Formula  Symmetry  Theory  Result
CaRhF$_{6}$  C2/m  DFT (r2SCAN)  nearest-neighbour bond length d(Rh–F) 1.89 Å; nearest-neighbour bond length d(Ca–F) 2.23 Å
NaMn2Te4  R-3m  r²SCAN+rVV10  nearest-neighbour bond length d(Mn–Te) 2.77 Å; nearest-neighbour bond length d(Na–Te) 3.18 Å